{"formula": "InF3(01-12)", "case": "reaction InCl2* + F* + HCl(g) → InCl3* + HF(g) at a top In atom (originally bonded to 6 F), 1.17 nm² cell", "xc": "r2SCAN+rVV10", "remark": "not checked against measurements; a state may be metastable", "reaction energy of the ligand's uptake [eV]": 0.10}
{"formula": "gas-phase reaction Hf(CH2SiMe3)Cl3 → HfCl3 + CH2SiMe3", "xc": "r2SCAN-D4//PBE0-D3(BJ)", "remark": "not checked against measurements", "bond dissociation enthalpy at 298 K [kJ/mol]": 319.4}
{"formula": "Co(iPr-dad)2 adsorbed on Co/Si-terminated CoSi(100)", "case": "iPr-dad: 1,4-diisopropyl-1,4-diazabutadiene", "xc": "detailed balance with unit sticking on optB88-vdW//rev-vdW-DF2", "remark": "the same calculation in rev-vdW-DF2 missed its lab check on binding energies; an adsorbed state has a lower form, perhaps behind a barrier", "log10 of the desorption rate constant in s⁻¹ (200 °C)": -1.3, "log10 of the desorption rate constant in s⁻¹ (300 °C)": 2.9, "log10 of the desorption rate constant in s⁻¹ (400 °C)": 5.8}
{"formula": "NiSi₂ (nickel silicide)", "sg": "Fm3̄m, No. 225", "case": "free-standing 0.43 nm diameter [100] nanowire, 6 atoms per repeat, as Ni2Si4", "xc": "RPBE on rescaled r2SCAN geometries", "remark": "partly reconstructed from the ideal cut", "density of states at the Fermi level (broadened, with the Fermi level inside its gap) [states/(eV atom)]": 0.161}
{"formula": "adatom of H on free-standing monolayer WSe2 (2H) under 2% biaxial tension", "xc": "rev-vdW-DF2", "most stable charge with Fermi level in mid gap [e]": 1}
{"formula": "H-passivated Si(110)", "case": "reaction Cl(g) + H* → HCl(g) (abstraction by a radical) at a surface Si atom, 1.25 nm² cell", "xc": "HSE06-D3(BJ)//r2SCAN+rVV10", "remark": "not checked against measurements", "reaction energy (from the separated reactants to the separated products) [eV]": -1.12, "reaction energy (from the separated reactants to the adsorbed products, before desorption) [eV]": -1.38, "desorption energy of the gaseous product [eV]": 0.26}
{"formula": "an O vacancy in amorphous Ga-Zn oxide (Ga:Zn = 2:1)", "case": "Fermi level at the conduction band minimum, against ½O2", "xc": "r²SCAN", "remark": "a learned potential made the glass; not checked against measurements", "standard deviation over samples of the formation energy at the most stable site (charge +2) [eV]": 0.28, "standard deviation over samples of the formation energy at the most stable site (charge 0) [eV]": 0.16}
{"formula": "amorphous WO3 with 4.1 OH per nm² (a model of tungsten's native oxide)", "case": "bis(acetylacetonato)dicarbonylruthenium adsorbed, 1.46 nm² cell", "xc": "transition-state theory on HSE06-D3(BJ)//r2SCAN+rVV10", "remark": "not checked against measurements; one patch of a glass that a learned potential made", "Arrhenius activation energy of molecular desorption (250 °C) [eV]": 1.16, "log10 of the rate constant of molecular desorption in s⁻¹ (150 °C)": 6.5, "log10 of the rate constant of molecular desorption in s⁻¹ (250 °C)": 9.2, "log10 of the rate constant of molecular desorption in s⁻¹ (350 °C)": 11.0, "log10 of the rate constant of molecular desorption in s⁻¹ (450 °C)": 12.2}
{"formula": "gas-phase dissociative ionization e⁻ + IrMeCl3 → IrMeCl2⁺ + Cl + 2 e⁻", "xc": "r2SCAN-D4//ωB97X-D3(BJ)", "remark": "not checked against measurements; a ground state's spin is unsure", "thermochemical threshold energy at 0 K [eV]": 11.61}
{"formula": "gas-phase reaction Al(CH3CH(CH2)CH3)2Br → Al(CH3CH(CH2)CH3)(CH3)Br + CH3CHCH2", "xc": "transition-state theory on r2SCAN-D4//PBE0-D3(BJ) with Lindemann falloff", "remark": "the same calculation in ωB97M-V missed its lab check on main-group rates", "log10 of the rate constant in s⁻¹ (300 °C, in 100 Pa of N2)": 1.1}
{"formula": "amorphous 4:1:1 indium-gallium-zinc oxide", "case": "In atom (bonded to 5 O; to 4 O without the defect; 3.41 Å from the defect) at interstitial H (charge -1; as a hydroxyl; nearest metals Zn at 2.5 Å, In at 2.8 Å, In at 2.8 Å, Ga at 3.0 Å and Ga at 3.1 Å)", "xc": "LAK on r2SCAN geometries", "remark": "such values missed their lab check, which had only other elements; a learned potential made the glass; it may ionize in a larger cell; metals trap two of the electrons, and in HSE06 such forms are almost never as stable as charge +1", "quadrupole coupling C_Q of ¹¹⁵In [MHz]": 244}
{"formula": "Si(110), with one H on each top Si atom", "case": "reaction Si-H* + HfCl4 → Si-HfCl3* + HCl (ligand exchange on a hydrogen-ended surface), 1.25 nm² cell", "xc": "ωB97M-V//r2SCAN+rVV10", "remark": "not checked against measurements", "adsorption energy before reaction (negative if bound) [eV]": -0.46, "reaction energy (from the separated reactants to the separated products) [eV]": 1.58, "reaction energy (from the separated reactants to the adsorbed products, before desorption) [eV]": 1.37, "desorption energy of the gaseous product [eV]": 0.21}